Task: estimate the r²SCAN+rVV10 result for a slab model of the orthorhombic Pca21 Hf₀.₅Zr₀.₅O₂ (101) surface (free-standing, 8 cation layers) (polar axis c, Hf and Zr in alternate planes, at -1.5% biaxial strain, with 1 × (OH⁻ added on the positive face and H⁺ added on the negative face) per 36 Å² cell) (remark: not checked against measurements; sensitive to the arrangement of H; the k-mesh can miss a band edge).
Answer: electron affinity (from the bulk band edge, polarization's positive face) 1.75 eV and electron affinity (from the bulk band edge, polarization's negative face) 1.71 eV

Task: estimate the r²SCAN+rVV10 result for a free-standing (111) slab of monoclinic (P21/c) HfO₂ with 5 cation layers (with 1 × (O replaced by 2 F) on each face per 49 Å² cell) (remark: not checked against measurements; the k-mesh can miss a band edge).
Answer: electron affinity (from the bulk band edge, mean of both faces) 3.48 eV

Task: estimate the HSE06 on r²SCAN+rVV10 geometries result for an unsupported (101) nanosheet comprising 2 cationic layers of t-ZrO₂ (P42/nmc) (indexed on a 3.6 × 3.6 × 5.2 Å cell, with 4 H2O taken up on each face per 45 Å² cell) (remark: not checked against measurements; sensitive to the arrangement of H; the k-mesh can miss a band edge).
Answer: electron affinity (from the bulk band edge, mean of both faces) 1.04 eV